At the r²SCAN on HSE06 geometries level, a pair made of a silicon vacancy and a hydrogen interstitial (V_Si–H_i) in sinoite (disilicon dinitride oxide) (charge -2, spin 1/2, about C1 symmetry) shows a total spin population on the H atoms of 0.00 electrons, a total spin population on the N atoms of 0.96 electrons, a total spin population on the O atoms of 0.02 electrons and a total spin population on the Si atoms of 0.02 electrons. At the r²SCAN on HSE06 geometries level, a pair made of a hydrogen interstitial and a hydrogen interstitial (H_i–H_i) in monoclinic hafnium oxide (#14) (charge +1, spin 1/2, about C1 symmetry) (remark: this charge is never the stable one) shows a total spin population on the H atoms of 0.01 electrons, a total spin population on the Hf atoms of 0.64 electrons and a total spin population on the O atoms of 0.35 electrons. At the r²SCAN on HSE06 geometries level, a pair made of a vacancy and a hydrogen interstitial (V_Si–H_i) in diamond cubic silicon (charge -1, spin 1, about C3v symmetry) (remark: the ground state is unsure) shows a total spin population on the H atoms of 0.09 electrons and a total spin population on the Si atoms of 1.91 electrons. According to r²SCAN on HSE06 geometries, a pair made of a hydrogen interstitial and a hydrogen interstitial (H_i–H_i) in zircon-type hafnium silicate (charge -1, spin 1/2, about C2 symmetry) (remark: this charge is never the stable one) has a total spin population on the H atoms of 0.64 electrons, a total spin population on the Hf atoms of 0.02 electrons, a total spin population on the O atoms of 0.27 electrons and a total spin population on the Si atoms of 0.06 electrons. According to DFT-HSE06, a pair made of an oxygen vacancy and a hydrogen interstitial (V_O–H_i) in monoclinic zirconia (charge -2, spin 1/2, on the O site with 4 Zr at a mean 2.21 Å, about C1 symmetry) has a total spin population on the H atoms of 0.02 electrons, a total spin population on the O atoms of 0.26 electrons and a total spin population on the Zr atoms of 0.72 electrons. According to DFT-HSE06, Ti on Si's site next to interstitial H in beta-Si3N4 (P63/m) (charge 0, spin 1/2, about Cs symmetry) has a total spin population on the H atoms of 0.01 electrons, a total spin population on the N atoms of 0.07 electrons, a total spin population on the Si atoms of 0.05 electrons and a total spin population on the Ti atoms of 0.86 electrons.